First-principles data

| formula | space group | case | method | remark | result |
|---|---|---|---|---|---|
| the gas-phase reaction Ti(CH3CH(CH3)O)4 → Ti(CH3CH(CH3)O)3(CH3CHO) + CH3 | - | - | optB88-vdW//PBE0-D3(BJ) | not checked against measurements | ΔH_298K of reaction 323.4 kJ mol⁻¹ |
| gadolinium-doped Al0.75Sc0.25N, hexagonal BN-like polymorph with planarity enforced, 2.08% cation-site doping | - | stress-free, one quasi-random Al35Sc12GdN48 cell | r2SCAN meta-GGA | not checked against measurements | energy relative to the wurtzite phase 134.3 meV per formula unit |
| Ru_Co defect 3.8 Å beneath the Co/Si-terminated (110) surface of CoSi2 | - | - | rev-vdW-DF2 | - | perpendicular height of ruthenium measured from the outermost atoms of the clean surface -3.80 angstrom; off-site displacement of Ru 0.01 angstrom; shortest Ru–Si distance 2.41 angstrom; partial charge on Ru from Bader analysis -1.53 e; largest atomic displacement in the host lattice 0.12 angstrom |
| gaseous YCl2(SH) | - | name: dichloro(sulfanyl)yttrium | binary-encounter-Bethe (BEB) theory on Hartree-Fock orbitals with an ωB97M-V threshold | not checked against measurements; Hartree-Fock's electronic state may differ from DFT's | total electron ionization cross section at 100 eV 13.4 Å²; total electron ionization cross section at 200 eV 10.2 Å²; total electron ionization cross section at 500 eV 5.84 Å²; total electron ionization cross section at 1000 eV 3.50 Å² |
| bare Ir(111) | - | surface Ir atom (bonded to 9 Ir, and to O of the adsorbate; 0.1 Å above the adsorbate-free surface's top heavy atom; one of 4 alike) beside reacted H2O2 (split into H2O (on Ir) and O (on Ir)), coverage 0.98 per nm² | r²SCAN ΔSCF on r²SCAN+rVV10 geometries | other products may be lower | Ir 4f7/2 core-level binding energy (CLBE, Fermi-level reference, aligned to one measured peak) 60.58 eV; Ir 4f7/2 relative binding energy (substrate line set to zero) -0.23 eV; initial-state Ir 4f7/2 chemical shift referenced to the substrate signal -0.20 eV; ΔBE_final(Ir 4f7/2) vs. substrate peak -0.03 eV |
| indium gallium oxide (amorphous, 1 In per 1 Ga) | - | O atom (bonded to 2 In and 1 Ga; 3.09 Å from the defect) at an O vacancy holding one H (charge -1; as H on metal; the missing O was bonded to 3 In and 1 Ga; nearest metals In at 2.0 Å, Ga at 2.1 Å, In at 2.2 Å, In at 2.4 Å and Ga at 3.2 Å) | LAK on r²SCAN geometries | such values missed their lab check; a learned potential made the glass; it may ionize in a larger cell; metals trap two of the electrons, and in HSE06 such forms are almost never as stable as charge +1 | ¹⁷O C_Q 5.13 MHz |
| gaseous GaH2(NiPr2) | - | name: (diisopropylamido)dihydridogallium | PBE0-D3(BJ)//ωB97X-D3(BJ) | - | vertical ionization potential 7.77 eV |
| Ti-site-substituted TiO2 of α-PbO2 type containing 1 Hf per 16-formula-unit cell | - | stress-free | HSE06 on r²SCAN+rVV10 geometries | the same calculation in r2SCAN+rVV10 missed its lab check; these methods wrongly put other TiO2 phases below rutile; the α-PbO2-type cell's phonons weren't tested | energy relative to rutile -16.1 meV per formula unit |
| β-Si3N4 | P63/m | B on Si's site next to P on Si's site, charge 0 | r2SCAN meta-GGA | - | Bader charge on a single N atom at 0.9 Å from the defect centre -2.14 e; average partial charge from Bader analysis of 2 nitrogen atoms 2.1 Å away from the defect center -2.27 e; average partial charge from Bader analysis of 2 nitrogen atoms 2.2 Å away from the defect center -2.25 e; Bader charge on a single Si atom at 2.6 Å from the defect centre 3.07 e; Bader charge on a single Si atom at 2.7 Å from the defect centre 3.08 e; Bader charge on a single N atom at 2.9 Å from the defect centre -2.26 e |
| Ni segregated to the Σ3 (111)[1-10] symmetric tilt GB in body-centred cubic W | - | interstitial, 1.44 solute atoms per nm² | r²SCAN + Landauer transport | this method missed its lab check on pure metals' clean boundaries; may not be converged | excess specific resistance relative to the clean boundary -0.24 fΩ m²; resistance–area product (RA) 1.23 fΩ m²; average reflection probability R 51.1 %; Landauer conductance per unit area 0.4143 ×10¹⁵ S/m² |
| [ScF6]³⁻ anion in water | - | octahedral, singlet | ωB97M-V/SMD//B3LYP-D4 with no outer waters | - | highest occupied MO energy -10.856 eV; orbital energy of the possibly diffuse LUMO 1.059 eV; gas-to-solution transfer energy (continuum solvent model) -1868.8 kJ mol⁻¹; electric dipole moment with respect to the center of mass 0.01 D |
| clean TiSi2(001) with the C54 structure | - | MoO2Cl2 adsorbed on a full inhibitor layer of trimethoxy(propyl)silane (bound by Si(nPr)(OMe)3 → SiC5H13O2* + CH3O*; 1.3 per nm²), less one molecule per cell,, 1.57 nm² cell | optB88-vdW//r²SCAN+rVV10 | not checked against measurements; the slab has a lower form | adsorption energy of the intact molecule, negative when bound -4.73 eV |